a-SiO2 with a surface OH coverage of 4.1 per nm², reaction Mo(CO)6 → Mo(CO)5* + CO, 1.45 nm² cell by r2SCAN+rVV10 (remark: one patch of a glass that a learned potential made; the slab has a lower form) -> Mo–O separation at the saddle point for the bond that forms 2.88 angstrom, d_TS(Mo–C) of the bond cleaved in the reaction 3.02 angstrom, minimum possible magnitude of the transition state's imaginary frequency 85 1/cm, ΔZPE‡ relative to the separated reactants -0.01 eV